Computed values

According to r2SCAN+rVV10, neutral V_Nb in niobium disilicide (P3_112) (27-atom cell) has a DOS within ~0.4 eV of EF of 0.307 states/eV per atom.
At the r2SCAN meta-GGA level, a neutral O vacancy (site 1 of 7) in Na2Ti6O13 (C2/m) (42-atom cell) shows an average outward displacement of the defect's nearest neighbors of 0.418 angstrom and a maximum host-atom displacement of 0.498 angstrom.
At the MACE-MPA-0 (machine-learned potential) level, neutral V_Zn (5-fold site) in Sr2Zn3Ga4Si (P-4m2) (30-atom cell, from the pure elements) shows a formation energy E_f of 0.82 eV.
According to r2SCAN meta-GGA, the (100) surface of SrYSe2F (P4/nmm) (8.1 Å film) has a surface energy of 0.69 J m⁻².
According to r2SCAN meta-GGA, Te_Se (site 5 of 5) in MgZn5SSe5 (Pm) (1 in 10) has a length of lattice vector a of 6.995 angstrom, a b of 4.030 angstrom, a lattice constant c of 9.875 angstrom, an avg. dopant–NN distance (4 neighbors) of 2.584 angstrom and a relative change in volume per atom of 2.047 %.
At the HSE12s level, BaAgInP2 (C2/m) shows a calculated maximum gap around the Fermi energy of 0.682 eV and a calculated highest occupied to lowest unoccupied eigenvalue gap of 0.682 eV.
According to r2SCAN+SOC, the (001) surface of Au4Cu4Ge (I4/mmm) (7.5 Å film) (remark: doubtful: it includes the strain energy of another functional's geometry) has a surface energy of 1.15 J m⁻².
At the r2SCAN meta-GGA level, Rb2OsO2F4 (C2/m) (remark: doubtful) shows an electron effective mass m* of 4.71 m_0.
According to DFT-LDA, neutral Ca_Ti (site 2 of 2) in CaPbTi2O6 (P4mm) (40-atom cell) has a calculated maximum gap around the Fermi energy of 1.815 eV and a calculated highest occupied to lowest unoccupied eigenvalue gap of 0.000 eV.
At the GGA-PBEsol level, ZrPtNi3Pd (R3m) shows a transverse elastic wave velocity in the polycrystal of 2.864 km/s and an elastic-constant Debye temperature TD of 401.7 K.
According to HSE06 hybrid DFT, strontium hexafluorotitanate (Fm-3m) has a calculated energy gap of 7.22 eV.
At the GGA-PBEsol level, Pd_Ag in BaAgIn6 (P4/mmm) (1 in 4) (remark: doubtful) shows a substitution energy E_sub of -0.97 eV.
According to HSE06 hybrid DFT, Ti_Ga in gallium nitride (1 in 24) (remark: doubtful) has a M_tot per cell of 1 μB.
According to HSE06 hybrid DFT, neutral H_i in YScSe2 (R3m) (28-atom cell, from the pure elements) (remark: doubtful: it includes the strain energy of another functional's geometry) has a formation energy E_f of -0.65 eV.
According to MACE-MPA-0 (machine-learned potential), neutral V_Ir (next to 1 Co and 11 Ir) in Ir8Co (I4/mmm) (27-atom cell, Ir-rich) has a formation energy E_f of 1.99 eV.
According to r2SCAN meta-GGA, As_Sb (site 5 of 6) in Ga5AlSb6 (Pm) (1 in 12) has a calculated maximum gap around the Fermi energy of 0.232 eV and a calculated highest occupied to lowest unoccupied eigenvalue gap of 0.232 eV.
According to HSE06 hybrid DFT, a (110)-oriented surface of Y2IrIn (P4/mmm) (4.9 Å film) has a calculated energy gap of 0.00 eV.
At the r2SCAN meta-GGA level, Ba2SrReO6 (I4/m) (remark: doubtful: the cell and its end members may not have kept one structure) shows an E_mix (ref. Ba3ReO6 and Sr3ReO6, both I4/m) of -79.05 meV atom⁻¹.
According to r2SCAN meta-GGA, Se substituting for Br in Cs2LiIrBr6 (P-3m1) (1 in 18) (remark: doubtful) has a calculated maximum gap around the Fermi energy of 1.025 eV.
According to HSE06 hybrid DFT, a (010)-oriented surface of CaPtGa2 (Cmcm) (5.0 Å film) has a calculated energy gap of 0.00 eV.
According to r2SCAN meta-GGA, Cd_Ga in MnIrPtGa (I-4m2) (1 in 8) has a DOS within ~0.4 eV of EF of 0.243 states/eV per atom, a degree of spin polarisation around EF of -4.06 %, a M_tot per cell of 0.153 μB and a largest single-site spin moment (m_max) of 3.982 μB.
At the DFT-LDA level, Ca3Mg6Sb2PAs3 (P31m) shows an orientationally averaged effective hole mass (harmonic average) of 0.226 m_0.
According to r2SCAN+SOC, As_Sb in LaYSbBi (R3m) (1 in 7) has a substitution energy E_sub of -0.52 eV.
At the PET-MAD-S 1.6 (machine-learned potential) level, a (110)-oriented surface of molybdenum phosphide (I4_1md) (5.6 Å film) shows a surface energy of 1.99 J m⁻².